Simulation summary

compound, symmetry, system, method, remark, highest-frequency Γ mode without LO–TO splitting [cm⁻¹]
BeZn3SSe3, Cm, -, PET-OMat-S (machine-learned potential), without LO-TO splitting, 473
LaPtPdIn, #186, -, MACE-MPA-0 (machine-learned potential), without LO-TO splitting, 151
Ag₂CuAu₉, #12, -, PET-OMat-S (machine-learned potential), without LO-TO splitting, 147
MnNi₆In, #123, -, SevenNet-l3i5 (machine-learned potential), without LO-TO splitting, 267
Co₃CuAg₄, #123, -, SevenNet-0 (machine-learned potential), without LO-TO splitting, 185
RuCo₂Ni₂, #12, -, PET-OMat-S (machine-learned potential), without LO-TO splitting, 258
Mn₂Co₃Ge, #164, -, MACE-MPA-0 (machine-learned potential), without LO-TO splitting, 270
HgCd₆Te₇, #119, -, MACE-MPA-0 (machine-learned potential), without LO-TO splitting, 149
Zr₆FeHg₅, #71, -, PET-OMat-S (machine-learned potential), without LO-TO splitting, 186
Hf₂Ge₂TiO₁₀, #160, -, CHGNet 0.3.0 (machine-learned potential), without LO-TO splitting, 633
Li₅MnPt₆, #71, -, PBEsol, not the ground state; without LO-TO splitting, 445
Hg₂Cd₅S₇, #119, -, Stillinger-Weber (force field), without LO-TO splitting, 381
SrMnZnSb, P4/nmm, -, PBEsol, not the ground state; without LO-TO splitting, 261
TiFe₅, #216, -, EAM (force field), without LO-TO splitting, 461
MgCoGa, #129, -, HSE06, without LO-TO splitting, 306
CaHgGe, #129, -, PET-MAD-S 1.6 (machine-learned potential), without LO-TO splitting, 186
Lu₂ZrTaN₄, #10, -, SevenNet-0 (machine-learned potential), without LO-TO splitting, 530
Ti₃PbO, #63, -, SevenNet-0 (machine-learned potential), doubtful: it relaxed to a cell whose proportions differ from the given one's by over 8%; without LO-TO splitting, 413
C₁₈H₁₀F₂N₂O₄, #14, -, rVV10, without LO-TO splitting, 3156
Cd₄SnS₂Se₃, #166, -, PET-OMat-S (machine-learned potential), without LO-TO splitting, 208
ScAuAg, #107, -, HSE06, without LO-TO splitting, 218
Mn8N, Fm-3m, -, r²SCAN, doubtful; without LO-TO splitting, 566
NaIn₃As₂S₂, #115, -, BEEF-vdW, doubtful: the result may have an error that comes from the set-up or the analysis; without LO-TO splitting, 276
Sr4CuAuSb2, P4/mmm, -, MACE-MPA-0 (machine-learned potential), without LO-TO splitting, 126
LuSc₅Se₄O₄, #2, -, MACE-MPA-0 (machine-learned potential), without LO-TO splitting, 374
HgF, I4/mmm, at 1 GPa, HSE06+D3, without LO-TO splitting, 352
PbZnTe₂, #12, -, SevenNet-0 (machine-learned potential), without LO-TO splitting, 241
BaAl2ZrO6, P21/c, -, MACE-MPA-0 (machine-learned potential), without LO-TO splitting, 934
Na₂MnI₆, #225, -, SevenNet-l3i5 (machine-learned potential), without LO-TO splitting, 188
HfNbSe₃Te, #156, -, rVV10, without LO-TO splitting, 253
BaS6, C2/c, -, MACE-MPA-0 (machine-learned potential), without LO-TO splitting, 434
Mn₆SSeTe₄, #156, -, MACE-MPA-0 (machine-learned potential), without LO-TO splitting, 274